Ir at the Al position in zinc-blende AlP (substitution level 1/27) was studied in r2SCAN+D3(BJ)-ATM (remark: doubtful: it includes the strain energy of another functional's geometry), where its substitutional energy equals 2.58 eV.
Hf substituting for Sr (16-fold site) in Sr3Ag11 [C2/m] (1 in 6) was studied in optPBE-vdW (remark: doubtful: it includes the strain energy of another functional's geometry), where its substitutional energy equals 2.45 eV.
Within r2SCAN meta-GGA, Rb at the Cs position in tetragonal CsO2 (substitution level 1/8) is found to have a unit-cell edge length a of 4.340 Å, a lattice constant c of 7.207 Å, an average distance from the impurity site to the 10 nearest atoms of 3.016 Å and a change in cell volume per atom of -2.013 %.
Within r2SCAN meta-GGA, a neutral Cu monovacancy (site 1 of 2) in Pd2Cu3 [C2/m] (30 atoms/cell) is found to have an average outward movement of the atoms coordinating the defect site of -0.019 Å and a max. displacement of host atoms of 0.104 Å.